Computed values

RbKPb2Sb2 in P3m1 / DFT (PBEsol) / electron effective mass m*: 0.22 mₑ